Calculated properties

compound, space group, case, theory, remark, result
TaSn2VSe8, "P2/m, no. 10", -, rev-vdW-DF2, -, density of states within about 0.4 eV of the Fermi level 0.545 states/eV per atom; spin polarisation near the Fermi level 15.86 %; largest spin moment on one atom 0.500 μB
Sc4ZnS2, P21/m, "P substituting for S, 1 in 8", r2SCAN, -, lattice constant a 3.670 Å; lattice constant b 12.57 Å; lattice constant c 6.248 Å; mean distance from the doped site to its 6 nearest neighbours 2.552 Å; change in volume per atom 0.596 %
MgCaLi2Cl6, "R3, no. 146", "Sc_Ca defect, 1 in 4", HSE06, -, calculated widest gap near the Fermi level 4.543 eV; calculated gap between filled and empty levels 2.143 eV; net spin moment of the cell 1 μB; largest spin moment on one atom 0.702 μB
Al2CuRu3, "P-3m1, no. 164", "(11-20) face, 8.4 Å film", HISS, -, density of states within about 0.2 eV of the Fermi level 0.383 states/eV per atom
MgHf2O5, Cmcm, -, PBEsol, doubtful, hole mass (harmonic mean over directions) 1.005 m_e
Cd5STe4, I-4m2, "Cl substituting for S, 1 in 5", r2SCAN, -, lattice constant a 4.587 Å; lattice constant c 31.89 Å; mean distance from the doped site to its 4 nearest neighbours 2.901 Å; change in volume per atom 1.500 %
Ga3TlS4, "I422, no. 97", -, PBEsol, -, highest zone-centre vibration of the computed cell 375.1 cm⁻¹
Al2Zr6P, "P-62m, no. 189", -, HISS, -, calculated band gap 0.0 eV
BaSeS, "Cmcm, no. 63", "freestanding sheet, 2 layers", rVV10, -, ionization energy 4.7 eV
La2Te3MoO12, "Pnma, no. 62", "Sb_Te defect (6-fold site), 1 in 12", HISS, doubtful, calculated widest gap near the Fermi level 2.187 eV
C15 TiCo2, Fd-3m, "Cu substituting for Co, 1 in 16", HSE06, -, substitution energy -0.1 eV
Al5Ga, "P-3m1, no. 164", "Ge_Ga defect, 1 in 4", r2SCAN, -, lattice constant a 2.855 Å; lattice constant c 13.69 Å; mean distance from the doped site to its 12 nearest neighbours 2.842 Å; change in volume per atom 0.293 %
NiRuScSi2, "I-4m2, no. 119", -, SevenNet-0 (machine-learned potential), -, shear modulus (Hill average) 35.77 GPa; Young's modulus (Hill average) 99.38 GPa; elastic constant C11 179.8 GPa; elastic constant C12 121.2 GPa; elastic constant C13 131.0 GPa; elastic constant C33 234.8 GPa
MgCaSi2P4, "I-4, no. 82", "(100) face, 12.6 Å film", PBEsol, -, ionization energy 5.3 eV
Ti2Nb2CN3, P4/mmm, -, r2SCAN, -, lattice constant a 3.079 Å; lattice constant c 8.696 Å; density 6.761 g/cm³; mean distance to the nearest neighbour 2.156 Å; shortest distance between two atoms 2.135 Å
RhAg8, I4/mmm, -, MACE-MPA-0 (machine-learned potential), -, bulk modulus 94 GPa
AlZrSr2O6, "Fm-3m, no. 225", "vanadium-on-Zr substitution, 1 in 4", HSE06, -, density of states within about 0.4 eV of the Fermi level 0.329 states/eV per atom
AgPdSc2, "Fm-3m, no. 225", "(110) face, 4.7 Å film", r2SCAN, -, calculated band gap 0.0 eV
RhNbBaO6, "P312, no. 149", "(11-20) face, 10.5 Å film", PBEsol, doubtful, surface energy 0.5 J/m2
AuMn3N, "Pm-3m, no. 221", "neutral B_i defect, 35-atom cell", HSE06, not the ground state, net spin moment of the cell 77.92 μB; largest spin moment on one atom 3.706 μB
Ti2Al, P-62m, -, HSE06, -, calculated band gap 0.0 eV
NiCo2Ru, "R3m, no. 160", "(11-20) face, 7.6 Å film", PBEsol, -, net magnetic moment 0.9 μB/atom
Mo3Nb2, "R-3m, no. 166", "neutral B_i defect, 35-atom cell", r2SCAN, -, largest shift of a host atom 0.377 Å
Ni3Mn, "P63/mmc, no. 194", "(0001) face, 6.1 Å film", r2SCAN, -, work function 4.6 eV